Calculated properties

vacancy-compensated layered hexagonal ZnO (buckling fixed at zero, 8.33 cation% Li, 4.17% of O sites vacant) (no applied stress, one SQS realization with cell contents Zn44Li4O46) was studied in PBEsol (remark: not checked against measurements), where its lattice constant a equals 3.423 Å and its lattice constant c equals 4.419 Å.

A defect pair of P-site O and antisite P on the In sublattice in indium phosphide (InP) (charge +3, atom: In with 3 P at 2.50 to 2.51 Å, 2.9 Å from the defect) was studied in r²SCAN ΔSCF (remark: such values missed their lab check, which had only other elements; one k-point can split like atoms by about 0.3 eV), where its core-level In 3d binding-energy shift (relative to the perfect crystal) equals 1.17 eV, its initial-state part of the In 3d shift (relative to the perfect crystal) equals 1.19 eV and its final-state (screening) part of the In 3d shift (relative to the perfect crystal) equals -0.02 eV.

V_O–F complex near the a-Al2O3/a-SiO2 interface (2.6 Å from interface 1 on the amorphous Al2O3 side) was studied in HSE06 (remark: one site in one model; includes a wider rearrangement of the stack; not checked against measurements), where its binding energy (positive if bound) relative to interstitial F 5.1 Å into the amorphous Al2O3 (Fermi level at the CBM of amorphous Al2O3) equals -0.15 eV.

Within HSE06 on r²SCAN geometries, a Ga atom (bonded to 5 O; to 6 O without the defect; 1.86 Å from the defect) at an O vacancy (charge +2; the missing O was bonded to 3 Ga; nearest metals Ga at 1.9 Å, Ga at 1.9 Å, Ga at 2.0 Å, Ga at 3.1 Å and Ga at 3.2 Å) in glassy Ga2O3 (remark: such values missed their lab check; a learned potential made the glass) is found to have a quadrupole coupling C_Q of ⁷¹Ga of 19.8 MHz.

antipolar orthorhombic (Pbca) Hf0.5Zr0.5O2 with Y on 9.38% of the cation sites and V on 9.38% of the cation sites (stress-free, one quasi-random Hf13Zr13Y3V3O64 cell) was studied in r2SCAN (remark: not checked against measurements), where its shortest edge of the pseudocubic cell equals 5.019 Å, its middle edge of the pseudocubic cell equals 5.086 Å and its longest edge of the pseudocubic cell equals 5.244 Å.

Within r²SCAN+rVV10, one N2 molecule in amorphous MgSiO3 (at one cell's bottleneck, centred 1.95 Å from the nearest atom of the undisturbed glass, closest contact N to O 2.28 Å, at the transition state) (remark: a learned potential made the glass; bonds of the glass change; a lower path may be missing) is found to have a harmonic wavenumber of the guest with the glass held still (highest mode) of 2450 cm-1, a harmonic wavenumber of the guest with the glass held still (2nd highest mode) of 420 cm-1, a harmonic wavenumber of the guest with the glass held still (3rd highest mode) of 330 cm-1, a harmonic wavenumber of the guest with the glass held still (4th highest mode) of 230 cm-1 and a harmonic wavenumber of the guest with the glass held still (5th highest mode) of 220 cm-1.

the aqueous cleavage of the Si-N bond of Si(CH3)2(NH2)-NHSiH3 (a cluster model of SiCN) by HO2⁻ (keeping its O-O bond) (3 further explicit waters, etchant at 1 mol/L, an alternative to the lowest path found, associative path) was studied in r²SCAN-D4/SMD//B3LYP-D4 (remark: this method missed its lab check; ωB97M-V's Si-N barriers are far below those from measured etch rates), where its Gibbs energy barrier at 25 °C (largest rise from the reactants or any minimum reached first) equals 71.9 kJ/mol.

An Al atom (bonded to 5 O at 1.77 to 1.91 Å; 1.7 Å from the defect's centre; 4.1 Å into the amorphous Al2O3 from the interface) at an O vacancy (charge +2; 2.6 Å into the amorphous Al2O3 from the interface) in a stack of amorphous Al2O3 on β-Ga2O3(-201) was studied in HSE06 (remark: one small model of the interface; the glass has partly ordered; includes a wider rearrangement of the stack), where its intrinsic-atomic-orbital (IAO) charge of Al (ground state) equals 1.33 e.